{"compound": "MoW6Ta", "space_group": "Cmmm, no. 65", "system": "neutral v(Mo), 32-atom cell", "method": "HSE06", "density of states within about 0.4 eV of the Fermi energy [states/eV per atom]": 0.374}
{"compound": "In2Ga2Se5Te", "space_group": "Cm", "system": "sheet, 2 layers", "method": "r²SCAN+D3(BJ)", "remark": "doubtful", "valence band maximum below the vacuum level [eV]": 5.98}
{"compound": "ordered Mg0.4Cd0.6Se", "space_group": "I-4m2, no. 119", "system": "Bi(Se) (site 1 of 3), 1 in 25", "method": "PBEsol", "calculated maximum gap around the Fermi energy [eV]": 0.590, "calculated E_gap (HOMO-LUMO) [eV]": 0.000}
{"compound": "Sn2Fe", "space_group": "I4/mcm, no. 140", "system": "Ir(Fe), 1 in 8", "method": "PET-OMat-S (machine-learned potential)", "remark": "not the ground state", "substitutional energy [eV]": -0.57}
{"compound": "ordered Sc3.5Ga1.5N", "space_group": "Cmmm, no. 65", "system": "neutral Ga(i), 24-atom cell", "method": "r2SCAN", "maximum atomic displacement in the host lattice [Å]": 0.538}
{"compound": "Ir3Ba2O9", "space_group": "I23, no. 197", "system": "F(O) (site 1 of 2), 1 in 18", "method": "r2SCAN", "lattice parameter a [Å]": 9.448, "mean distance between the dopant and its 2 nearest neighbours [Å]": 2.184, "change in average atomic volume [%]": -0.124}
{"compound": "MgHg4SeTe4", "space_group": "Imm2", "system": "(100) surface, 9.1 Å film", "method": "HSE06", "valence band maximum below the vacuum level [eV]": 5.48}
{"compound": "FrNbF6", "space_group": "R-3", "system": "(11-20) surface, 4.1 Å film", "method": "r2SCAN", "remark": "doubtful: this method may have relaxed the cell to another structure than the given one", "surface energy per unit area [J/m^2]": 0.12}
{"compound": "HfK2PoO6", "space_group": "Fm-3m, no. 225", "system": "Zr(Hf), 1 in 4", "method": "r2SCAN", "remark": "doubtful", "substitutional energy [eV]": 0.13}
{"compound": "PbAgSeF", "space_group": "P4/nmm, no. 129", "system": "(100)-oriented surface, 8.2 Å film", "method": "HSE06", "valence band maximum below the vacuum level [eV]": 5.29}
{"compound": "In3ZnEu2", "space_group": "Cm, no. 8", "method": "PBEsol", "theoretical density [g/cm³]": 7.804, "mean nearest-neighbour distance [Å]": 2.934, "lattice parameter a [Å]": 11.19, "lattice constant b [Å]": 4.845, "c-axis length [Å]": 7.640, "conventional unit-cell parameter β [degrees]": 132.9}
{"compound": "Al2Cr3WC2", "space_group": "P3m1, no. 156", "system": "(11-20)-oriented surface, 5.7 Å film", "method": "PBEsol", "density of states within about 0.2 eV of the Fermi energy [states/eV per atom]": 0.805, "spin polarization ratio near the Fermi energy [%]": 22.28, "max. atomic spin moment ms [Bohr magnetons]": 1.839}
{"compound": "GaZn2Sc3", "space_group": "P-3m1, no. 164", "system": "(11-20)-oriented surface, 9.3 Å film", "method": "LDA", "remark": "doubtful: it includes the strain energy of another functional's geometry", "surface energy per unit area [J/m^2]": 1.56}
{"compound": "In2AgMnTe4", "space_group": "I-42m, no. 121", "system": "Re(Mn), 1 in 4", "method": "r²SCAN+rVV10", "density of states within about 0.4 eV of the Fermi energy [states/eV per atom]": 0.293, "spin polarization ratio near the Fermi energy [%]": -15.80, "total magnetization of the cell [Bohr magnetons]": 14.49, "max. atomic spin moment ms [Bohr magnetons]": 4.490}
{"compound": "Zr5Se7O", "space_group": "R3m, no. 160", "method": "MACE-MPA-0 (machine-learned potential)", "formation energy [eV/atom]": -1.55}
{"compound": "Al3MnY3Si2", "space_group": "P-62m, no. 189", "method": "HSE03", "remark": "not the ground state", "density of states within about 0.2 eV of the Fermi energy [states/eV per atom]": 0.350, "spin polarization ratio near the Fermi energy [%]": 5.58, "max. atomic spin moment ms [Bohr magnetons]": 3.607}